Simulation summary

rhombohedral BiAlO3 (R3c) by hybrid DFT (HSE06) => calculated E_g 4.22 eV
SbSe₂ (No. 12), (001)-plane biaxial strain: +3%, cell clamped out of plane by PBEsol+D3(BJ) => calculated E_g 0.68 eV
Bi2Te3-type In₂Te₃, [11̄00]–[112̄0] shear strain: +4.5% by r2SCAN+D3(BJ) => calculated E_g 0.00 eV; vs experiment: unstrained In2Te3 (α, F-43m): band gap = 1.1 eV (298 K)
Eu (No. 194) by DFT (r2SCAN) => calculated E_g 0.00 eV; vs experiment: Eu (phase not stated): band gap = 0 eV (metallic, no gap)